Formula  Space group  Method  Computed least direct gap [eV]
Zn2P2Se6  P-31m  DFT-HSE06  2.36